Calculated properties

CsAg4Cl7 in Immm | r²SCAN+rVV10 | total magnetic moment per atom: 0.1 μB/atom
Zr₇Pt₃ in P6₃mc, No. 186 | r2SCAN meta-GGA | mean Bader basin volume V_Bader of Zr: 17.9 Å^3 | mean Bader basin volume V_Bader of Pt: 30.2 Å^3